r2SCAN meta-GGA gives In in place of Si at the interface of NiSi(010) on Si(001) (1.69×10¹⁴ per cm²) (remark: an idealized interface; this method failed its lab check) a ΔE (substituting for Si in bulk NiSi, relative to the main interface site) of 0.56 eV. r2SCAN meta-GGA gives Ge on (001) Si with B substitution for either Ge or Si at the interface (1.69×10¹⁴ per cm²) an energy of the substitutional solute deep inside the Si region, relative to the primary interface site of 0.35 eV, a substitutional dopant energy in the sixth silicon atomic layer from the interface, referenced to the primary interface site of 0.30 eV, an energy difference ΔE (substitutional site in the 3rd Si atomic plane minus main interfacial site) of 0.18 eV, a dopant energy on the Si lattice site in the second Si atomic layer from the interface, relative to the primary interface site of 0.10 eV, a relative energy E$_{rel}$ on a lattice site in the 1st atomic plane of Si (main interface site taken as zero) of 0.11 eV and a relative energy E$_{rel}$ on a lattice site in the 1st atomic plane of Ge (main interface site taken as zero) of 0.00 eV. r2SCAN meta-GGA predicts that C_Si at the SiO$_2$/Si(001) interface, interface model with a dimer (1.69×10¹⁴ per cm²) (remark: energies inside the oxide are probably several eV too high; an idealized interface; this method failed its lab check) has an energy of the substitutional solute deep inside the Si region, relative to the primary interface site of 0.87 eV, a substitutional dopant energy in the sixth silicon atomic layer from the interface, referenced to the primary interface site of 0.79 eV, an energy difference ΔE (substitutional site in the 3rd Si atomic plane minus main interfacial site) of 0.68 eV, a dopant energy on the Si lattice site in the second Si atomic layer from the interface, relative to the primary interface site of 0.00 eV, a relative energy E$_{rel}$ on a lattice site in the 1st atomic plane of Si (main interface site taken as zero) of 2.41 eV and a ΔE (substituting for Si in bulk SiO$_2$, relative to the main interface site) of 5.54 eV. r2SCAN meta-GGA gives Al/Ge junction, Al(001) on Ge(001), with substitutional As on the Ge site at the interface (1.55×10¹⁴ per cm²) (remark: an idealized interface; this method failed its lab check) an energy of the substitutional solute deep inside the Ge region, relative to the primary interface site of 0.86 eV, a substitutional dopant energy in the sixth germanium atomic layer from the interface, referenced to the primary interface site of 0.68 eV, an energy difference ΔE (substitutional site in the 3rd Ge atomic plane minus main interfacial site) of 0.38 eV, a dopant energy on the Ge lattice site in the second Ge atomic layer from the interface, relative to the primary interface site of 0.19 eV, a relative energy E$_{rel}$ on a lattice site in the 1st atomic plane of Ge (main interface site taken as zero) of 0.00 eV and an energy of the substitutional solute deep inside the Al region, relative to the primary interface site of 0.81 eV. r2SCAN meta-GGA predicts that NiGe(010)/Ge(001) interface with interstitial F (1.55×10¹⁴ per cm²) (remark: another sort of site lies lower; a lone dopant may differ; an idealized interface; this method failed its lab check) has a ΔE (interstitial in Ge bulk minus main interface site) of 0.83 eV, an energy of an interstitial at the interface relative to the main interface site of 0.00 eV, an E(Ge site, 1st atomic layer of NiGe) − E(main interface site) of -0.82 eV, an E$_{rel}$ of an interstitial in the NiGe interior vs. the main interface site of 2.07 eV and a ΔE (substituting for Ni in bulk NiGe, relative to the main interface site) of 1.29 eV. HSE06 hybrid DFT predicts that interfacial tin impurity on silicon lattice sites, PtSi(001) on Si(001) (0.84×10¹⁴ per cm²) (remark: an idealized interface; the same calculation in r2SCAN failed its lab check) has an energy of the substitutional solute deep inside the Si region, relative to the primary interface site of 0.84 eV, an energy difference ΔE (substitutional site in the 3rd Si atomic plane minus main interfacial site) of 0.51 eV, a relative energy E$_{rel}$ on a lattice site in the 1st atomic plane of Si (main interface site taken as zero) of 0.00 eV and a ΔE (substituting for Si in bulk PtSi, relative to the main interface site) of 1.02 eV. r2SCAN meta-GGA predicts that the Si/Si$_{0.75}$Ge$_{0.25}$(001) heterostructure with Pb replacing an interfacial Ge or Si atom (1.66×10¹⁴ per cm²) (remark: the alloy is an ordered stand-in) has a ΔE (substituting for Si in bulk Si$_{0.75}$Ge$_{0.25}$, relative to the main interface site) of 0.02 eV, a ΔE (substituting for Ge in bulk Si$_{0.75}$Ge$_{0.25}$, relative to the main interface site) of 0.02 eV, an energy change on moving the dopant from the main interface site to the Si site in the sixth atomic layer on the Si$_{0.75}$Ge$_{0.25}$ side of 0.01 eV, a relative energy ΔE at the substitutional Ge site in the third atomic layer of Si$_{0.75}$Ge$_{0.25}$ (main interface site taken as zero) of 0.01 eV, a dopant energy on the Ge lattice site in the second Si$_{0.75}$Ge$_{0.25}$ atomic layer from the interface, relative to the primary interface site of 0.01 eV and an E(Si site, 1st atomic layer of Si$_{0.75}$Ge$_{0.25}$) − E(main interface site) of 0.01 eV. HSE06 hybrid DFT predicts that Ge(001)/TiGe$_2$(010) heterointerface with Ga atoms occupying Ge sites (1.24×10¹⁴ per cm²) (remark: the contact is strongly strained; an idealized interface; the same calculation in r2SCAN failed its lab check) has an energy of the substitutional solute deep inside the Ge region, relative to the primary interface site of 0.57 eV, an energy difference ΔE (substitutional site in the 3rd Ge atomic plane minus main interfacial site) of 0.23 eV, a dopant energy on the Ge lattice site in the second Ge atomic layer from the interface, relative to the primary interface site of 0.00 eV, a dopant energy on the Ge lattice site in the second TiGe$_2$ atomic layer from the interface, relative to the primary interface site of 0.01 eV and a ΔE (substituting for Ge in bulk TiGe$_2$, relative to the main interface site) of 0.15 eV. HSE06 hybrid DFT predicts that substitutional In on Ge or Si sites at the Si$_{0.5}$Ge$_{0.5}$/Si(110) interface (1.19×10¹⁴ per cm²) (remark: the alloy is an ordered stand-in) has an energy of the substitutional solute deep inside the Si region, relative to the primary interface site of 0.28 eV, a dopant energy on the Si lattice site in the second Si$_{0.5}$Ge$_{0.5}$ atomic layer from the interface, relative to the primary interface site of 0.00 eV, a dopant energy on the Ge lattice site in the second Si$_{0.5}$Ge$_{0.5}$ atomic layer from the interface, relative to the primary interface site of 0.05 eV and a ΔE (substituting for Si in bulk Si$_{0.5}$Ge$_{0.5}$, relative to the main interface site) of -0.02 eV. r2SCAN meta-GGA predicts that Te impurity on the P site at the Au(001)/InP(001) interface (1.43×10¹⁴ per cm²) (remark: a lone dopant may differ; an idealized interface; this method failed its lab check on Si and Ge) has a ΔE (substituting for P in bulk InP, relative to the main interface site) of 0.87 eV, an energy change on moving the dopant from the main interface site to the P site in the sixth atomic layer on the InP side of 0.57 eV, a ΔE vs. main interface site (P site, InP atomic layer 4) of 0.33 eV and a dopant energy on the P lattice site in the second InP atomic layer from the interface, relative to the primary interface site of 0.00 eV. r2SCAN meta-GGA gives interfacial nitrogen impurity on silicon lattice sites, NiSi$_2$(110) on Si(110) (1.59×10¹⁴ per cm²) (remark: another sort of site lies lower; a lone dopant may differ; an idealized interface; this method failed its lab check) an energy of an interstitial at the interface relative to the main interface site of -1.02 eV, an E$_{rel}$ of an interstitial in the NiSi$_2$ interior vs. the main interface site of 1.10 eV and a ΔE (substituting for Si in bulk NiSi$_2$, relative to the main interface site) of 1.55 eV. r2SCAN meta-GGA gives scandium substituted for aluminum or indium at the interface between In$_{0.5}$Al$_{0.5}$As and the InP(001) substrate (1.43×10¹⁴ per cm²) a ΔE (substituting for In in bulk InP, relative to the main interface site) of 0.01 eV, an energy for In-site substitution in the seventh InP atomic plane with respect to the main interfacial site of 0.01 eV, a relative energy ΔE at the substitutional In site in the third atomic layer of InP (main interface site taken as zero) of 0.00 eV, an E(In site, 1st atomic layer of InP) − E(main interface site) of 0.08 eV, a ΔE (substituting for In in bulk In$_{0.5}$Al$_{0.5}$As, relative to the main interface site) of 0.25 eV and a ΔE (substituting for Al in bulk In$_{0.5}$Al$_{0.5}$As, relative to the main interface site) of 0.17 eV. r2SCAN meta-GGA predicts that Ge(111)/NiGe(101) heterointerface with S atoms occupying Ge sites (1.79×10¹⁴ per cm²) (remark: an idealized interface; this method failed its lab check) has a ΔE (interstitial in Ge bulk minus main interface site) of 2.83 eV, an energy of the substitutional solute deep inside the Ge region, relative to the primary interface site of 2.93 eV, a substitutional dopant energy in the sixth germanium atomic layer from the interface, referenced to the primary interface site of 2.90 eV, an energy difference ΔE (substitutional site in the 3rd Ge atomic plane minus main interfacial site) of 2.36 eV, a relative energy E$_{rel}$ on a lattice site in the 1st atomic plane of Ge (main interface site taken as zero) of 1.92 eV and a relative defect energy of X_Ge in the interface, referred to the main interface site of 0.57 eV. HSE06 hybrid DFT predicts that Cl as an interstitial at the interface of In0.5Al0.5As on In0.5Ga0.5As(001) (1.44×10¹⁴ per cm²) has an E$_{rel}$ of an interstitial in the In$_{0.5}$Ga$_{0.5}$As interior vs. the main interface site of 0.20 eV, an energy of an interstitial at the interface relative to the main interface site of 0.00 eV and an E$_{rel}$ of an interstitial in the In$_{0.5}$Al$_{0.5}$As interior vs. the main interface site of 0.05 eV. r2SCAN meta-GGA gives F as an interstitial at the interface of NiSi2(111) on Si(111), type A (1.95×10¹⁴ per cm²) (remark: another sort of site lies lower; a nearly equal site gives another shift; a lone dopant may differ; an idealized interface; this method failed its lab check) a ΔE (interstitial in Si bulk minus main interface site) of 0.42 eV, an E(Si site, 1st atomic layer of NiSi$_2$) − E(main interface site) of 0.00 eV, an energy of an interstitial at the interface relative to the main interface site of 0.00 eV, a ΔE (substituting for Si in bulk NiSi$_2$, relative to the main interface site) of 0.85 eV and an E$_{rel}$ of an interstitial in the NiSi$_2$ interior vs. the main interface site of 1.73 eV. r2SCAN meta-GGA predicts that substitutional N on Ge or Si sites at the Si$_{0.75}$Ge$_{0.25}$/Si(001) interface (1.69×10¹⁴ per cm²) (remark: another sort of site lies lower; the alloy is an ordered stand-in; a nearly equal site gives another shift) has a ΔE (substituting for Ge in bulk Si$_{0.75}$Ge$_{0.25}$, relative to the main interface site) of 0.02 eV. HSE06 hybrid DFT predicts that potassium in an interstitial site at the interface between SiO$_2$ and Si(001), rough-interface model (1.69×10¹⁴ per cm²) (remark: a nearly equal site gives another shift; energies inside the insulator are largely the cost of charging the slab; a lone dopant may differ; an idealized interface; this method failed its lab check) has a ΔE (interstitial in Si bulk minus main interface site) of 4.59 eV and an energy of an interstitial at the interface relative to the main interface site of 0.00 eV. r2SCAN meta-GGA predicts that Si(111)/PtSi(110) heterointerface with As atoms occupying Si sites (1.3×10¹⁴ per cm²) (remark: a nearly equal site gives another shift; an idealized interface; this method failed its lab check) has an energy of the substitutional solute deep inside the Si region, relative to the primary interface site of 0.46 eV, a substitutional dopant energy in the sixth silicon atomic layer from the interface, referenced to the primary interface site of 0.40 eV, an energy difference ΔE (substitutional site in the 3rd Si atomic plane minus main interfacial site) of 0.28 eV, a dopant energy on the Si lattice site in the second Si atomic layer from the interface, relative to the primary interface site of 0.09 eV, a relative energy E$_{rel}$ on a lattice site in the 1st atomic plane of Si (main interface site taken as zero) of 0.00 eV and a ΔE (substituting for Si in bulk PtSi, relative to the main interface site) of 1.10 eV. r2SCAN meta-GGA predicts that cadmium substituted for aluminum or gallium at the interface between Al$_{0.5}$Ga$_{0.5}$As and the GaAs(001) substrate (1.56×10¹⁴ per cm²) has a ΔE (substituting for Al in bulk Al$_{0.5}$Ga$_{0.5}$As, relative to the main interface site) of 0.06 eV and a ΔE (substituting for Ga in bulk Al$_{0.5}$Ga$_{0.5}$As, relative to the main interface site) of 0.03 eV. r2SCAN meta-GGA gives cadmium substituted for gallium or indium at the interface between In$_{0.5}$Ga$_{0.5}$As and the InP(001) substrate (1.43×10¹⁴ per cm²) a ΔE (substituting for In in bulk In$_{0.5}$Ga$_{0.5}$As, relative to the main interface site) of 0.03 eV and a ΔE (substituting for Ga in bulk In$_{0.5}$Ga$_{0.5}$As, relative to the main interface site) of -0.08 eV. HSE06 hybrid DFT gives H_i at the SiO$_2$/Si(001) interface (interface model with a dimer) (1.69×10¹⁴ per cm²) (remark: energies inside the oxide are probably several eV too high; an idealized interface; this method failed its lab check) a ΔE (interstitial in Si bulk minus main interface site) of 0.84 eV, an energy of an interstitial at the interface relative to the main interface site of 0.00 eV, a relative defect energy of X_O in the interface, referred to the main interface site of -0.07 eV and an E$_{rel}$ of an interstitial in the SiO$_2$ interior vs. the main interface site of 1.35 eV. r2SCAN meta-GGA gives silicon substituted for aluminum or gallium at the interface between Al$_{0.25}$Ga$_{0.75}$As and the GaAs(001) substrate (1.56×10¹⁴ per cm²) a ΔE (substituting for Ga in bulk Al$_{0.25}$Ga$_{0.75}$As, relative to the main interface site) of 0.00 eV and a ΔE (substituting for Al in bulk Al$_{0.25}$Ga$_{0.75}$As, relative to the main interface site) of 0.01 eV. HSE06 hybrid DFT predicts that scandium substituted for aluminum or gallium at the interface between Al$_{0.5}$Ga$_{0.5}$As and the GaAs(001) substrate (1.56×10¹⁴ per cm²) has a ΔE (substituting for Ga in bulk GaAs, relative to the main interface site) of 0.09 eV, a dopant energy on the Ga lattice site in the second GaAs atomic layer from the interface, relative to the primary interface site of 0.05 eV, an E(Ga site, 1st atomic layer of Al$_{0.5}$Ga$_{0.5}$As) − E(main interface site) of 0.00 eV and a ΔE (substituting for Ga in bulk Al$_{0.5}$Ga$_{0.5}$As, relative to the main interface site) of -0.03 eV. r2SCAN meta-GGA gives Si(111)/NiSi(100) heterointerface with Ge atoms occupying Si sites (1.3×10¹⁴ per cm²) (remark: the contact is strongly strained; an idealized interface; this method failed its lab check) an energy of the substitutional solute deep inside the Si region, relative to the primary interface site of 0.01 eV, a substitutional dopant energy in the sixth silicon atomic layer from the interface, referenced to the primary interface site of 0.00 eV, an energy difference ΔE (substitutional site in the 3rd Si atomic plane minus main interfacial site) of 0.00 eV, a relative energy E$_{rel}$ on a lattice site in the 1st atomic plane of Si (main interface site taken as zero) of 0.12 eV and a ΔE (substituting for Si in bulk NiSi, relative to the main interface site) of 0.44 eV.